{"formula": "amorphous InGaZnO4 of low density (5.53 g/cm³)", "case": "O atom (bonded to 1 In, 1 Ga and 1 Zn at 1.83 to 2.09 Å), defect-free, quenched sample 1", "xc": "LAK on r2SCAN geometries", "remark": "such values missed their lab check; a learned potential made the glass", "quadrupole coupling C_Q of ¹⁷O [MHz]": 3.76}
{"formula": "amorphous mixed oxide of indium, gallium and zinc in the atomic proportions 1:1:2", "case": "O atom (bonded to 1 In, 1 Ga and 2 Zn; 2.57 Å from the defect) at an O vacancy holding one H (charge -1; as H on metal; the missing O was bonded to 1 In, 1 Ga and 2 Zn; nearest metals Zn at 1.9 Å, Zn at 1.9 Å, In at 2.5 Å, Ga at 2.9 Å and In at 3.4 Å)", "xc": "r²SCAN", "remark": "such values missed their lab check; a learned potential made the glass; it may ionize in a larger cell; metals trap two of the electrons, and in HSE06 such forms are almost never as stable as charge +1; includes a lasting rearrangement of the glass", "quadrupole coupling C_Q of ¹⁷O [MHz]": 2.44, "field-gradient asymmetry η": 0.61}
{"formula": "amorphous In-Ga oxide (In:Ga = 1:1)", "case": "O atom (bonded to 3 In and 1 Ga; 3.51 Å from the defect) at an O vacancy holding one H (charge -1; as H on metal; the missing O was bonded to 3 In and 1 Ga; nearest metals Ga at 1.7 Å, In at 1.8 Å, In at 2.5 Å, Ga at 3.6 Å and Ga at 3.7 Å)", "xc": "HSE06 on r2SCAN geometries", "remark": "such values missed their lab check; a learned potential made the glass; metals trap two of the electrons, and in HSE06 such forms are almost never as stable as charge +1; the sign means little, as η is near 1", "quadrupole coupling C_Q of ¹⁷O [MHz]": 1.70}
{"formula": "amorphous mixed oxide of indium, gallium and zinc in the atomic proportions 3:1:2", "case": "O atom (bonded to 4 In; 3.27 Å from the defect) at an O vacancy (charge 0; the missing O was bonded to 3 In and 1 Zn; nearest metals Zn at 1.5 Å, In at 2.0 Å, In at 2.4 Å, In at 2.7 Å and In at 3.4 Å)", "xc": "LAK on r2SCAN geometries", "remark": "such values missed their lab check; a learned potential made the glass; includes a lasting rearrangement of the glass", "quadrupole coupling C_Q of ¹⁷O [MHz]": -1.42}
{"formula": "amorphous mixed oxide of indium, gallium and zinc in the atomic proportions 2:1:2", "case": "O atom (bonded to 1 Ga and 3 Zn at 1.90 to 2.13 Å), no defects, quench #3", "xc": "r2SCAN with semicore states", "remark": "such values missed their lab check; a learned potential made the glass", "quadrupole coupling C_Q of ¹⁷O [MHz]": 1.90}
{"formula": "amorphous mixed oxide of indium, gallium and zinc in the atomic proportions 1:2:1", "case": "O atom (bonded to 2 Ga and 1 Zn at 1.86 to 2.06 Å), no defects, quench #1", "xc": "r2SCAN with semicore states", "remark": "such values missed their lab check; a learned potential made the glass", "quadrupole coupling C_Q of ¹⁷O [MHz]": 3.71}
{"formula": "Ga-Zn-O in the amorphous phase (Ga:Zn at. ratio 2:1)", "case": "O atom (bonded to 2 Ga and 1 Zn; 3.26 Å from the defect) at interstitial H (charge -1; as a hydroxyl; nearest metals Zn at 2.4 Å, Zn at 2.5 Å, Zn at 2.6 Å, Zn at 2.8 Å and Ga at 2.8 Å)", "xc": "r²SCAN", "remark": "such values missed their lab check; a learned potential made the glass; metals trap two of the electrons, and in HSE06 such forms are almost never as stable as charge +1; includes a lasting rearrangement of the glass", "quadrupole coupling C_Q of ¹⁷O [MHz]": 5.78, "field-gradient asymmetry η": 0.32}
{"formula": "Ga-Zn-O in the amorphous phase (Ga:Zn at. ratio 5:1)", "case": "O atom (bonded to 3 Ga at 1.83 to 1.95 Å), no defects, quench #2", "xc": "r²SCAN", "remark": "such values missed their lab check; a learned potential made the glass", "quadrupole coupling C_Q of ¹⁷O [MHz]": 4.41, "field-gradient asymmetry η": 0.48}
{"formula": "amorphous In-Ga-Zn oxide (In:Ga:Zn = 4:2:3)", "case": "O atom (bonded to 1 In and 2 Zn; 2.88 Å from the defect) at an O vacancy holding one H (charge -1; as H on metal; the missing O was bonded to 1 In, 1 Ga and 2 Zn; nearest metals In at 1.4 Å, In at 2.1 Å, In at 2.1 Å, Zn at 3.0 Å and Ga at 3.4 Å)", "xc": "HSE06 on r2SCAN geometries", "remark": "such values missed their lab check; a learned potential made the glass; metals trap two of the electrons, and in HSE06 such forms are almost never as stable as charge +1", "quadrupole coupling C_Q of ¹⁷O [MHz]": 4.55}
{"formula": "amorphous mixed oxide of indium, gallium and zinc in the atomic proportions 4:1:1", "case": "O atom (bonded to 2 In and 2 Ga; 3.64 Å from the defect) at interstitial H (charge -1; as H on metal; nearest metals Zn at 1.6 Å, In at 1.8 Å, In at 3.0 Å, Ga at 3.2 Å and In at 3.2 Å)", "xc": "HSE06 on r2SCAN geometries", "remark": "such values missed their lab check; a learned potential made the glass; usually not the lowest form at this charge", "quadrupole coupling C_Q of ¹⁷O [MHz]": -2.46}
{"formula": "amorphous mixed oxide of indium, gallium and zinc in the atomic proportions 2:1:1", "case": "O atom (bonded to 1 In, 2 Ga and 1 Zn; 3.24 Å from the defect) at an O vacancy (charge +2; the missing O was bonded to 3 In and 1 Zn; nearest metals In at 2.1 Å, In at 2.4 Å, Zn at 2.5 Å, In at 2.8 Å and Zn at 3.1 Å)", "xc": "LAK on r2SCAN geometries", "remark": "such values missed their lab check; a learned potential made the glass; includes a lasting rearrangement of the glass", "quadrupole coupling C_Q of ¹⁷O [MHz]": -3.67}
{"formula": "amorphous In-Ga-Zn oxide (In:Ga:Zn = 3:2:1)", "case": "O atom (bonded to 2 In and 2 Ga at 1.86 to 2.51 Å), defect-free, quenched sample 1", "xc": "HSE06 on r2SCAN geometries", "remark": "such values missed their lab check; a learned potential made the glass", "quadrupole coupling C_Q of ¹⁷O [MHz]": 3.69}
{"formula": "amorphous In-Ga-Zn oxide (In:Ga:Zn = 1:3:2)", "case": "O atom (bonded to 1 In, 1 Ga and 1 Zn; 2.94 Å from the defect) at interstitial H (charge -1; as H on metal; nearest metals Ga at 1.6 Å, Ga at 2.4 Å, Zn at 2.4 Å, Ga at 2.8 Å and Zn at 2.9 Å)", "xc": "HSE06 on r2SCAN geometries", "remark": "such values missed their lab check; a learned potential made the glass; usually not the lowest form at this charge; includes a lasting rearrangement of the glass", "quadrupole coupling C_Q of ¹⁷O [MHz]": 5.50}
{"formula": "Ga-Zn-O in the amorphous phase (Ga:Zn at. ratio 1:1)", "case": "O atom (bonded to 2 Ga and 2 Zn at 1.85 to 2.46 Å), no defects, quench #1", "xc": "r2SCAN with semicore states", "remark": "such values missed their lab check; a learned potential made the glass", "quadrupole coupling C_Q of ¹⁷O [MHz]": -2.97}
{"formula": "amorphous In-Zn oxide (In:Zn = 1:1)", "case": "O atom (bonded to 1 In and 3 Zn; 3.14 Å from the defect) at interstitial H (charge +1; as a hydroxyl; nearest metals Zn at 2.3 Å, Zn at 2.5 Å, In at 2.6 Å, Zn at 2.9 Å and In at 2.9 Å)", "xc": "LAK on r2SCAN geometries", "remark": "such values missed their lab check; a learned potential made the glass", "quadrupole coupling C_Q of ¹⁷O [MHz]": -1.90}
{"formula": "amorphous mixed oxide of indium, gallium and zinc in the atomic proportions 5:1:3", "case": "O atom (bonded to 3 In and 1 Ga at 1.88 to 2.41 Å), no defects, quench #1", "xc": "r²SCAN", "remark": "such values missed their lab check; a learned potential made the glass", "quadrupole coupling C_Q of ¹⁷O [MHz]": 3.51, "field-gradient asymmetry η": 0.66}